Simulation summary

When GaZn₂Ti₃ (No. 12) is calculated with HSE06, the density of states N(E) averaged over approximately EF ± 0.4 eV is 0.635 states/eV per atom.
When a neutral Cl vacancy defect (site 1 of 2) in SnSrNa₂Cl₆ (No. 146) (30-atom simulation cell) is calculated with OFR2, the net spin magnetisation per cell is 1 μB and the max. atomic spin moment ms is 0.326 μB.
We ran PET-OMAD-S (machine-learned potential) on SrNi10Au2B6 (P1) (far pair) and found that its binding energy Eb of the defect pair (negative for attraction) is 0.084 eV.
We ran MS1 on SnPd₅ (No. 12) and found that its density of states N(E) averaged over approximately EF ± 0.2 eV is 0.763 states/eV per atom.
When AlNiSc (No. 189) is calculated with HSE06, the calculated band gap is 0.0 eV.
We ran HSE06 on TiScSrBaO₆ (No. 216) and found that its calculated band gap is 0.0 eV.
We ran PBEsol on AgLi₂FrS₂ (No. 12) and found that its polycrystalline longitudinal sound velocity is 2.216 km s⁻¹, its vt (polycrystal) is 1.237 km s⁻¹ and its elastic-constant Debye temperature TD is 129.8 K.
When F replacing C (9-fold site) in CrTiC (No. 189) (1 out of 9) is calculated with PBEsol+DMFT, the largest local d moment surviving at long times in the paramagnet is 0.599 μB and the largest unscreened (instantaneous) d-shell local moment is 2.026 μB.
We ran r2SCAN on the (010) MoVAs₄ surface (No. 8) (9.8 Å thick) and found that its specific surface energy is 1.4 J/m².
We ran HSE06 on Ta replacing Nb in Nb₂Ba₃O₇ (No. 139) (1 out of 4) and found that its density of states N(E) averaged over approximately EF ± 0.4 eV is 0.208 states/eV per atom.
When the (110) Al₃Fe₄Si surface (No. 123) (9.9 Å thick) is calculated with PBEsol, the density of states N(E) averaged over approximately EF ± 0.2 eV is 0.952 states/eV per atom, the degree of spin polarisation around EF is -45.27 % and the max. atomic spin moment ms is 1.894 μB.
We ran r²SCAN+rVV10 on a neutral Ti interstitial in TiMo3Te8 (P-6m2) (36-atom cell) and found that its density of states N(E) averaged over approximately EF ± 0.4 eV is 0.253 states/eV per atom.